Simulation summary

At the r2SCAN+rVV10 level, RbBa$_{2}$LaTe$_{4}$ [P2/m, monoclinic] shows a hole mass (along b) of 0.56 m_e, a hole mass (at 11° from [101]) of 0.82 m_e and a hole mass (at 9° from [10−1]) of 1.6 m_e.
According to r2SCAN, Ca$_{2}$RhF$_{8}$ [C2/m, monoclinic] has an elastic constant (C46) of 13.1 GPa.